DFT results

eta-trimanganese dinitride(101), 5.4 Å film by PET-OMat-S (machine-learned potential) (remark: not the ground state) → γ_surf 1.49 J/m2
rhombohedral tin antimonide (SnSb₃) (R3̄m, no. 166), (101̄1)-oriented surface, 12.3 Å film by PET-MAD-S 1.6 (machine-learned potential) (remark: doubtful: the cells may differ in a second way, such as a distortion that only some of them made, so their differences needn't come from the stated change) → γ_surf 0.33 J/m2
pyrite-type palladium dinitride(001), 12.1 Å film by vdW-DF-C09 (remark: doubtful: it includes the strain energy of another functional's geometry) → γ_surf -0.08 J/m2
rhombohedral silver zirconium chloride (Ag₂ZrCl₆) (R3̄, no. 148), (101̄1)-oriented surface, 10.9 Å film by mBEEF (remark: doubtful: it includes the strain energy of another functional's geometry) → γ_surf 0.07 J/m2
tetragonal intermetallic BaAu₂Sn₂(100) (P4/nmm, no. 129), 7.1 Å film by PET-OMat-S (machine-learned potential) → γ_surf 0.55 J/m2
Ca2Zn3Ge (Pmc21), (110) surface, 7.6 Å film by HSE (remark: doubtful: it includes the strain energy of another functional's geometry) → γ_surf 1.10 J/m2
cubic intermetallic TiMo₂Al(110) (F4̄3m, no. 216), 8.8 Å film by r²SCAN → γ_surf 2.22 J/m2
hexagonal barium thallium antimonide (BaTlSb) (P6₃mc, no. 186), (101̄0)-oriented surface, 12.6 Å film by HSE → γ_surf 0.64 J/m2
tetragonal intermetallic Sc₃Co₂Zn(101) (P4/mmm, no. 123), 8.9 Å film by r²SCAN → γ_surf 2.03 J/m2
orthorhombic intermetallic BaAuGa₂(001) (Cmcm, no. 63), 14.4 Å film by r2SCAN+SOC (remark: doubtful: it includes the strain energy of another functional's geometry) → γ_surf 0.73 J/m2
tetragonal intermetallic CrPd₄(110) (I4/m, no. 87), 4.3 Å film by HSE (remark: not the ground state; doubtful: it includes the strain energy of another functional's geometry) → γ_surf 1.55 J/m2
tetragonal intermetallic Hf₃Fe₂Cu(110) (P4/mmm, no. 123), 10.9 Å film by GGA-PBEsol → γ_surf 2.10 J/m2
rhombohedral CaZnPH(112̄0) (R3̄m, no. 166), 4.0 Å film by r²SCAN → γ_surf 0.73 J/m2
tetragonal intermetallic FeNiZn₂(110) (P4/mmm, no. 123), 5.5 Å film by r²SCAN → γ_surf 1.81 J/m2
MgRhSb (F-43m), (110) surface, 6.6 Å film by r²SCAN → γ_surf 1.03 J/m2
monoclinic magnesium iridium oxide (MgIrO₄) (P2₁/c, no. 14), (001)-oriented surface, 7.5 Å film by DFT-LDA (remark: doubtful: it includes the strain energy of another functional's geometry) → γ_surf 1.78 J/m2
hexagonal intermetallic Zr₃RhPd₂Al₃(101̄0) (P6̄2m, no. 189), 12.4 Å film by PET-MAD-S 1.6 (machine-learned potential) → γ_surf 2.03 J/m2
monoclinic zirconium titanium carbide (Zr₂TiC₂) (C2/m, no. 12), (010)-oriented surface, 4.7 Å film by HSE (remark: doubtful: it includes the strain energy of another functional's geometry) → γ_surf 1.79 J/m2
rhombohedral potassium rhodium selenide (KRhSe₂) (R3̄m, no. 166), (112̄0)-oriented surface, 7.7 Å film by PET-MAD-S 1.6 (machine-learned potential) → γ_surf 0.75 J/m2
WB4 (P63/mmc), (10-10) surface, 10.2 Å film by r²SCAN → γ_surf 2.96 J/m2
tetragonal indium gallium aluminum arsenide (In₂Ga₂AlAs₅) (I4̄m2, no. 119), (100)-oriented surface, 6.2 Å film by r²SCAN → γ_surf 0.72 J/m2
trigonal hafnium niobium carbide (Hf₂NbC₃) (P3̄m1, no. 164), (101̄0)-oriented surface, 5.6 Å film by HSE (remark: doubtful: it includes the strain energy of another functional's geometry) → γ_surf 3.69 J/m2
cubic LaOH(110) (F4̄3m, no. 216), 9.9 Å film by r2SCAN+rVV10 → γ_surf 0.97 J/m2
monoclinic rubidium mercury bromide (RbHgBr₃) (C2/m, no. 12), (001)-oriented surface, 20.4 Å film by DFT-LDA (remark: doubtful: it includes the strain energy of another functional's geometry) → γ_surf 0.10 J/m2
monoclinic actinium lanthanum sulfide (AcLaS₄) (Cm, no. 8), (010)-oriented surface, 5.2 Å film by GGA-PBEsol → γ_surf 0.53 J/m2
LaZnSi (I41md), (110) surface, 4.5 Å film by r2SCAN+SOC (remark: doubtful: it includes the strain energy of another functional's geometry) → γ_surf 1.16 J/m2
tetragonal intermetallic V₄W₃Mn(110) (P4/mmm, no. 123), 4.2 Å film by DFT-LDA (remark: doubtful: it includes the strain energy of another functional's geometry) → γ_surf 3.48 J/m2
tetragonal intermetallic Cr₄Ru(100) (I4/m, no. 87), 9.6 Å film by HSE12s (remark: doubtful: it includes the strain energy of another functional's geometry) → γ_surf 3.35 J/m2
ZnIr2Sn2 (P-3m1), (10-11) surface, 12.4 Å film by HSE (remark: doubtful: it includes the strain energy of another functional's geometry) → γ_surf 1.21 J/m2
CsPdTe (C2/m), (010) surface, 9.1 Å film by r²SCAN → γ_surf 0.58 J/m2
orthorhombic intermetallic AgCu₃(001) (Imma, no. 74), 22.1 Å film by GGA-PBEsol → γ_surf 1.23 J/m2
rhombohedral CsICl₆(112̄0) (R3̄m, no. 166), 20.0 Å film by WC (remark: doubtful: it includes the strain energy of another functional's geometry) → γ_surf 0.01 J/m2